Simulation summary

α-cristobalite SiO2(101) surface with 2.4 OSi(CH3)3 and 2.4 OH groups per nm², reacted NF3 (split into CH3F2N (with CH3 from the slab, with no bond to the surface) and F (on Si)), 0.61 nm⁻² coverage | r2SCAN on r2SCAN+rVV10 geometries (remark: one of several forms of this termination; other products may be lower) | E_vac(with adsorbate) − E_vac(without adsorbate) 0.51 eV